Computed values

Ba3CaSn2 in Ibam, at 600 K by r2SCAN => lattice thermal conductivity (a) 0.44 W/(m K), lattice thermal conductivity (b) 0.50 W/(m K), lattice thermal conductivity (c) 0.59 W/(m K)
hexagonal Dy3Ni13B2 in P6/mmm by r2SCAN => rms displacement along one axis at 298 K (Dy) 0.077 Å, rms displacement along one axis at 298 K (Ni) 0.074 Å, rms displacement along one axis at 298 K (B) 0.075 Å
GaAlTe2 in P-6m2 by r2SCAN+rVV10 and r2SCAN => electron Frohlich coupling 0.284, electron polaron binding 8.4 meV, electron polaron mass 0.42 m_e, hole Frohlich coupling 0.311, hole polaron binding 9.2 meV, hole polaron mass 0.34 m_e
MgAs2O4 in P42/mbc by r2SCAN => strongest infrared line 430 cm-1, strongest infrared line's intensity 1760 km/mol, total infrared intensity 4723 km/mol, highest polar longitudinal frequency 830 cm-1
orthorhombic CsPrMo2O8 in Pccm by r2SCAN => highest polar longitudinal frequency 966 cm-1
triclinic CaCoP2O7 in P-1 by r2SCAN+U and HSE06 => electronic permittivity 2.86, ionic permittivity 5.87, refractive index 1.69, birefringence 0.017, reflectance below the gap 0.066, electronic polarisability 11.5 Å³ per formula unit
MoNiP2 in P63/mmc by r2SCAN => highest phonon energy 52 meV
LiNbO3-type zinc metagermanate in R3c by r2SCAN (remark: signs depend on the cell's orientation) => piezoelectric stress coefficient (e15) 0.11 C/m², piezoelectric stress coefficient (e22) 0.14 C/m², piezoelectric stress coefficient (e31) 0.38 C/m², piezoelectric stress coefficient (e33) 1.99 C/m²